DFT results

formula  symmetry  system  measured  theory  electron affinity [eV]
ZnSe (zinc selenide)  No. 160  (11-20) surface, 6.0 Å slab  ZnSe (cubic, F-43m): electron affinity 4.09 eV  HISS  3.2